Compound  Space group  System  Functional  Result
manganese iron gallium oxide MnFeGaO4  Imma  transition: Curie  PBE+U linear response, mean field  Curie temperature TC in the mean-field approximation (linear-response method) 764 K
barium yttrium oxide BaY2O4  Pnma  -  r²SCAN  ΔEf -3.58 eV/atom